Formula; Case; Functional; Remark; ¹⁷O quadrupole coupling C_Q (eQV_zz/h) [MHz]
amorphous InGaZnO4 quenched at 3 K/ps; "O atom (bonded to 2 In, 1 Ga and 1 Zn; 2.85 Å from the defect) at an O vacancy holding two H (charge 0; as two H on metals; the missing O was bonded to 2 In and 1 Ga; nearest metals Ga at 1.9 Å, In at 2.0 Å, In at 2.5 Å, Zn at 3.1 Å and Ga at 3.4 Å)"; HSE06 on r2SCAN geometries; "such values missed their lab check; a learned potential made the glass"; 4.49